Computed values

formula & symmetry & case & functional & result \\
\hline
h-BN & - & N monovacancy, at the measured lattice, charge 0, spin 1/2, about Cs symmetry, nucleus: B with 2 N at 1.46 to 1.48 Å, 2.42 Å from the atom with the most spin, mean of 2 alike & HSE06 & nuclear quadrupole coupling constant of ¹¹B 2.74 MHz; EFG asymmetry (Vxx − Vyy)/Vzz 0.74; Voronoi atomic spin population ρ 0.181 electrons; site-projected net spin of s character (PAW sphere) 0.012 electrons; local p-channel spin population (PAW-sphere projection) 0.066 electrons \\
α-quartz SiO2 & P3_221, no. 154 & complex formed by B incorporated on the Si sublattice and P incorporated on the Si sublattice, charge +1, spin 1/2, about C1 symmetry, nucleus: B with 4 O at 1.39 to 1.51 Å, part of the defect, 1.47 Å from the atom with the most spin & r²SCAN on HSE06 geometries & nuclear quadrupole coupling constant of ¹¹B -1.12 MHz; Voronoi atomic spin population ρ -0.018 electrons \\